r2SCAN predicts that rhombohedral Na2MgCdCl6 (sodium magnesium cadmium chloride) (R3, #146) has an average QTAIM atomic volume of Na of 9.4 Å^3, an average QTAIM atomic volume of Mg of 5.7 Å^3, an average QTAIM atomic volume of Cd of 16.1 Å^3 and an average QTAIM atomic volume of Cl of 32.0 Å^3.
r2SCAN gives orthorhombic intermetallic Sr3Pt2Sn3 (Cmcm, #63) an average QTAIM atomic volume of Sr of 20.3 Å^3, an average QTAIM atomic volume of Pt of 31.3 Å^3 and an average QTAIM atomic volume of Sn of 31.7 Å^3.
r2SCAN predicts that hexagonal intermetallic Zr2Co3Ga (P6_3/mmc, #194) has an average QTAIM atomic volume of Zr of 14.2 Å^3, an average QTAIM atomic volume of Co of 14.5 Å^3 and an average QTAIM atomic volume of Ga of 16.1 Å^3.
r²SCAN+U+rVV10 predicts that tetragonal CsTl2MnBr5 (cesium thallium manganese bromide) (I4/mcm, #140) has an average QTAIM atomic volume of Cs of 36.6 Å^3, an average QTAIM atomic volume of Tl of 30.6 Å^3, an average QTAIM atomic volume of Mn of 14.6 Å^3 and an average QTAIM atomic volume of Br of 37.5 Å^3.
r2SCAN predicts that tetragonal La2Zn3GaGe4 (lanthanum zinc gallium germanide) (P-4m2, #115) has an average QTAIM atomic volume of La of 23.0 Å^3, an average QTAIM atomic volume of Zn of 15.8 Å^3, an average QTAIM atomic volume of Ga of 18.4 Å^3 and an average QTAIM atomic volume of Ge of 22.7 Å^3.
r2SCAN gives tetragonal Rb4Ca3H10 (rubidium calcium hydride) (I4/mmm, #139) an average QTAIM atomic volume of Rb of 29.7 Å^3, an average QTAIM atomic volume of Ca of 14.4 Å^3 and an average QTAIM atomic volume of H of 16.9 Å^3.
r2SCAN predicts that orthorhombic intermetallic Mg3ZnGa2 (Cmmm, #65) has an average QTAIM atomic volume of Mg of 6.6 Å^3, an average QTAIM atomic volume of Zn of 27.5 Å^3 and an average QTAIM atomic volume of Ga of 30.4 Å^3.
r²SCAN+rVV10 gives tetragonal KAg2SbSe4 (I-42m, #121) an average QTAIM atomic volume of K of 21.2 Å^3, an average QTAIM atomic volume of Ag of 24.2 Å^3, an average QTAIM atomic volume of Sb of 21.6 Å^3 and an average QTAIM atomic volume of Se of 32.9 Å^3.